Computed values

Compound, Space group, Case, Functional, Computed widest band gap in the vicinity of the Fermi level [eV], Computed energy gap between occupied and unoccupied states [eV]
orthorhombic Tl3NbO4, Imm2, -, r2SCAN meta-GGA, 2.851, 2.851
orthorhombic Ca2ZnO3, Immm, "neutral O vacancy (V_O) (site 1 of 2), 30-atom supercell", DSH, 2.767, 2.462